Computed values

Fe_3 on clean Si(100)-p(2×2) with buckled dimers by r2SCAN+rVV10 (remark: this method missed its lab check; reactions weren't searched for, so a lower one may exist) -> energy of the surface-bond-breaking configuration relative to the lowest-energy intact configuration -0.85 eV